According to GGA-PBE, orthorhombic Al₃As₄In₂P in Imm2 (remark: doubtful: it includes the strain energy of another functional's geometry) has an E_f of -0.39 eV atom⁻¹. At the MACE-MPA-0 (machine-learned potential) level, a 2D sheet of trigonal Ge₂SbScSe₅ in P3m1 (1 layer) (remark: doubtful: it includes the strain energy of another functional's geometry) shows an E_f of -0.62 eV atom⁻¹. At the AM05 level, CsKMnH6 in F-43m (remark: doubtful: it includes the strain energy of another functional's geometry) shows an E_f of -0.03 eV atom⁻¹. At the PET-OMat-S (machine-learned potential) level, trigonal CSi₁₂Sn₃ in P3m1 shows an E_f of 0.19 eV atom⁻¹. At the GGA-PBE level, cubic Al₄AsSb₃ in P4̄3m shows an E_f of -0.25 eV atom⁻¹. According to PW91, rhombohedral Pb₈SSe₃Te₄ in R3̄m (remark: doubtful: it includes the strain energy of another functional's geometry) has an E_f of -0.48 eV atom⁻¹. At the PBE+D3 level, monoclinic Li₂O₆Si₂Zn in P2 shows an E_f of -2.36 eV atom⁻¹. At the WC level, Zn5Se2Te3 in R3m (remark: doubtful: it includes the strain energy of another functional's geometry) shows an E_f of -0.38 eV atom⁻¹. According to GGA-PBE, trigonal Cd₃S₄Se₂Zn₃ in P3m1 has an E_f of -0.69 eV atom⁻¹. At the GGA-PBEsol level, AgAlSSe in Cc shows an E_f of -0.66 eV atom⁻¹. At the MACE-MPA-0 (machine-learned potential) level, A15 SbTa₃ shows an E_f of -0.09 eV atom⁻¹. According to optB88-vdW, monoclinic HfO₈Ta₃ in C2/m has an E_f of -3.11 eV atom⁻¹.